{"formula": "Mg8TaNb3O18", "sg": "P3", "xc": "PBEsol", "ΔH_mix relative to Mg₄Ta₂O₉ (P-3c1) and Mg₄Nb₂O₉ (P-3c1) [meV/atom]": -0.152}